Formula	Case	Functional	Remark	Result
gas-phase reaction PdCl2(cod) → PdCl(cod) + Cl	cod: 1,5-cyclooctadiene	a collision-limit estimate on ωB97M(2)//PBE0-D3(BJ)	not checked against measurements	log10 of an upper bound on the high-pressure rate constant in s⁻¹ at 200 °C -14.5; log10 of an upper bound on the high-pressure rate constant in s⁻¹ at 300 °C -8.9; log10 of an upper bound on the high-pressure rate constant in s⁻¹ at 400 °C -4.9
amorphous 1:3:2 indium-gallium-zinc oxide	O atom (bonded to 2 Ga and 1 Zn; 2.89 Å from the defect) at an O vacancy holding one H (charge -1; as H on metal; the missing O was bonded to 3 Ga; nearest metals Ga at 1.4 Å, In at 2.1 Å, Zn at 2.4 Å, Ga at 3.3 Å and Ga at 3.4 Å)	r2SCAN	not checked against measurements; a learned potential made the glass; metals trap two of the electrons, and in HSE06 such forms are almost never as stable as charge +1; without the cell's charged background, about 0.2 eV higher per unit of positive charge; with the core hole its sign may differ	initial-state chemical shift of the O 1s binding energy from its mean in the defect-free film -0.07 eV; O 1s binding energy shift without final-state effects, relative to the same atom in the absence of the defect -0.27 eV
O-precovered Ru(0001) (0.25 ML, hcp sites, 2×2)	C atom (bonded to 3 H and N; 1.9 Å above the adsorbate-free surface's top heavy atom; one of 7 alike) of intact adsorbed Sn(NMe2)4, surface concentration Γ = 0.99 nm⁻²	RPBE ΔSCF on r2SCAN+rVV10 geometries	not checked against measurements; at best metastable, as a reacted form is lower; a bond of the surface opens	work-function-corrected C 1s binding energy shift (adsorbate-free surface Φ added) from C bonded to 3 H and N in tetrakis(dimethylamido)tin(IV) vapour -1.43 eV
bare TiN(100) slab	reaction W(CO)6 → W(CO)5* + CO* at a full inhibitor layer of butanethiol (bound by BuSH → C4H9S* + ½ H2; 5.6 per nm²), less one molecule per cell,, 1.78 nm² surface unit cell, gas-phase pressure of 10 Pa	transition-state theory on rev-vdW-DF2//r2SCAN+rVV10	not checked against measurements; a structure isn't fully relaxed; an unconfirmed saddle; other bonds change too; the product can fall back, so it assumes a further step that takes 1 s; the reference layer relaxed to a lower form; with estimated vibrations	log₁₀ of the net reaction rate per surface site (s⁻¹) at 150 °C, side reactions ignored -34.1; log₁₀ of the net reaction rate per surface site (s⁻¹) at 250 °C, side reactions ignored -28.4; log₁₀ of the net reaction rate per surface site (s⁻¹) at 350 °C, side reactions ignored -26.0
H dissociation step AlH(N(CH₃)₂)(ad) → Al(N(CH₃)₂)(ad) + H(ad) on the Al/Co-terminated CoAl(110) slab	-	rev-vdW-DF2	this method puts whole depositions too far uphill	reaction energy E_rxn, non-interacting separate adsorbates -0.13 eV
a C dangling bond (backed by three Si) near the interface of SiO2 on the polar faces of 4H-SiC (model 4)	0.8 Å into the 4H-SiC from interface 2, the C face, (000-1), of 4H-SiC against SiO2, total charge 0, reaction: C• + H2 → C-H + H	HSE06	one path at one site in one model; the reactants have a lower arrangement; this method missed its lab check	initial-state energy relative to the isolated neutral dangling bond and gas-phase H₂ 0.91 eV
reaction NiCp(NO)(g) + 4 Al(CH3)3(g) → NiAl3(s) + AlCp(g) + HCN(g) + CO(g) + 5/2 H2(g) + 10 CH3(g)	-	RPBE//rev-vdW-DF2	this method missed its lab check, putting depositions too far uphill	electronic energy change of the reaction, ΔE 17.26 eV; reaction free energy at 200 °C with each gas at 1 bar 9.49 eV; reaction free energy at 300 °C with each gas at 1 bar 8.16 eV; reaction free energy at 400 °C with each gas at 1 bar 6.84 eV
isolated neutral P–Cs diatomic system	lowest electronic state located, positive if the negative end points away from Cs	scalar-relativistic r2SCAN	-	electric dipole moment at an internuclear distance of 1.2 Å 2.15 D; electric dipole moment at an internuclear distance of 1.3 Å 2.52 D; electric dipole moment at an internuclear distance of 1.4 Å 3.05 D; electric dipole moment at an internuclear distance of 1.5 Å 3.61 D; electric dipole moment at an internuclear distance of 1.6 Å 4.15 D; electric dipole moment at an internuclear distance of 1.8 Å 5.08 D
gas-phase dissociation GeMeCl2⁻ → GeCl2⁻ + CH3	-	ωB97M-V//ωB97X-D3(BJ)	not checked against measurements	0 K dissociation energy 2.71 eV
the reaction CH3C(O)NC* + O* → CH2C(O)NC* + OH* on Ni(111)	-	RPBE//rev-vdW-DF2	-	activation energy relative to the separately adsorbed reactants 1.51 eV
vapor-phase conversion of AlF₃ to Al(N(CH₃)₂)F₂ by ligand exchange with SiH₃N(CH₃)₂ (byproduct SiH₃F)	-	collision-limit rate theory on ωB97M-V//ωB97X-D3(BJ)	not checked against measurements; no saddle was found, and the real rate may be far lower; the pair may be trapped as a complex	upper limit to log₁₀ k at 100 °C (high-pressure limit, k in cm³ molecule⁻¹ s⁻¹) -10.0; upper limit to log₁₀ k at 200 °C (high-pressure limit, k in cm³ molecule⁻¹ s⁻¹) -9.9; upper limit to log₁₀ k at 300 °C (high-pressure limit, k in cm³ molecule⁻¹ s⁻¹) -9.9; upper limit to log₁₀ k at 400 °C (high-pressure limit, k in cm³ molecule⁻¹ s⁻¹) -9.9
SiF-Si + OH⁻ reaction in water (Si–Si cleavage below the dimer, H-capped Si9 cluster of Si(100))	3 additional explicit water molecules, 1 M etchant, associative mechanism	PBE0-D3(BJ)/SMD//B3LYP-D4	this method missed its lab check	Gibbs free energy of activation ΔG‡ at 25 °C for the greatest climb from the reactants or any previously reached minimum 42.4 kJ/mol; log10(k_Eyring/s⁻¹) per bond at 25 °C with 1 mol/L etchant 5.4